non-crystalline InGaZnO$_{4}$ with 6.9 surface OH groups per square nanometer, HfCl4 adsorbed on a full inhibitor layer of aniline (bound by aniline + OH* → C6H6N* + H2O; 4.3 per nm²), simulation cell cross-section 1.16 nm² by transition-state theory on optB88-vdW//r²SCAN+rVV10 (remark: not checked against measurements; one patch of a glass that a learned potential made; the slab has a lower form; with estimated vibrations) -> Arrhenius activation energy of molecular desorption (250 °C) 0.56 eV, log10 of the rate constant of molecular desorption in s⁻¹ (150 °C) 9.8, log10 of the rate constant of molecular desorption in s⁻¹ (250 °C) 11.1, log10 of the rate constant of molecular desorption in s⁻¹ (350 °C) 11.9
GaCl(NH$_{2}$)⁺ formation from gas-phase GaCl$_{2}$(NH$_{2}$) (e⁻ + GaCl$_{2}$(NH$_{2}$) → GaCl(NH$_{2}$)⁺ + Cl + 2e⁻) by CCSD(T)//ωB97X-D3(BJ) (remark: not checked against measurements) -> thermochemical threshold energy at 0 K 11.83 eV